Computed values

crystal & symmetry & method & ΔEf [eV per atom] \\
\hline
Sc₄Ag₂ZnAl & R3̄m & DFT (r2SCAN) & -0.35 \\
La₃Te₄Br & Pnma & r²SCAN+rVV10 & -1.97 \\
GdNiCuSi2 & I-4m2 & DFT (r2SCAN) & -0.72 \\
LiMnBr₄ & P1̄ & r²SCAN+U+rVV10 & -1.17 \\
Ca3RhGa3 & C2/m & DFT (r2SCAN) & -0.61 \\
Sc₂Ti₃Sn₄ & P2₁/c & DFT (r2SCAN) & -0.54 \\
NiFe₂Br₆Cl₂ & P3̄ & r²SCAN+U+rVV10 & -0.66 \\
Ti₄GeC₂ & Cmcm & DFT (r2SCAN) & -0.88 \\
Na₂CrIr₂S₆ & C2/m & DFT (r2SCAN) & -0.85 \\
SrAu₂GaSn & I4̄m2 & DFT (r2SCAN) & -0.56 \\
ordered In₀.₅Al₀.₅Te & I4̄2d & r²SCAN+rVV10 & -0.36 \\
FeNi₈B₂ & C2/m & DFT (r2SCAN) & -0.11 \\
Na₃Ho₂BiO₆ & C2/m & DFT (r2SCAN) & -2.53 \\
NiCo₃Se₄ & P4̄3m & DFT (r2SCAN) & -0.25 \\
BaHgSbF & P4/nmm & r²SCAN+rVV10 & -1.92 \\
Ca₂Ni₃PtSb₄ & P4̄m2 & DFT (r2SCAN) & -0.59 \\
NiAu₈Zn₂ & C2/m & DFT (r2SCAN) & -0.06 \\
Li2SrUTe4 & P2/m & r²SCAN+rVV10 & -1.27 \\
Pd₂AgSn & Fm3̄m & DFT (r2SCAN) & -0.38 \\
Co₄NiPt₅ & P4/mmm & DFT (r2SCAN) & -0.13 \\
La6Ir2SeS3 & C2/m & r²SCAN+rVV10 & -1.84 \\
V₅Co & Cmmm & DFT (r2SCAN) & -0.08 \\
SrSb₂Se₄ & Cmcm & r²SCAN+rVV10 & -0.84 \\
RaPbSi₂O₆ & Cmcm & DFT (r2SCAN) & -2.80 \\
Ag2ZrAl & P4mm & DFT (r2SCAN) & -0.17 \\
Na2AgSrF8 & P-1 & DFT (r2SCAN) & -2.45 \\
YCu₂F₆ & C2/m & DFT (r2SCAN) & -2.79 \\
C6H12CaN4O9S2 & P-1 & r²SCAN+rVV10 & -0.78 \\
NbCoNi₄ & F4̄3m & DFT (r2SCAN) & -0.15 \\
Ti₃NbZn₄ & Pmmm & DFT (r2SCAN) & -0.16 \\
NiRhPt2 & P4/mmm & DFT (r2SCAN) & -0.07 \\
YGa₅Al & P4/mmm & DFT (r2SCAN) & -0.22 \\